{"compound": "the first transition state in the aqueous cleavage of the Si-H bond of SiH3-H by F⁻ with NH4⁺", "system": "3 further explicit waters, etchant at 1 mol/L, its parts already together, associative path; at this point: Si-F forms", "method": "ωB97M-V/SMD//B3LYP-D4", "Si-H Wiberg bond order (bond to the leaving group)": 0.94, "IAO atomic charge at the Si centre [e]": 0.64, "partial charge on the leaving hydrogen from intrinsic atomic orbital analysis [e]": -0.17, "Wiberg bond order of the Si–F bond being formed": 0.18}